Calculated properties

Crystal	Symmetry	System	Functional	Near-Fermi-level density of states (DOS, window half-width ≈ 0.4 eV) [states/eV per atom]
Ca3Ga5	P21/m	neutral Ca vacancy (next to 4 Ca and 11 Ga), 32-atom cell	r2SCAN	0.319
Pd3Se4	R-3m	neutral vacant Se site (Vac_Se) (site 1 of 2), 28-atom cell	HSE06	0.381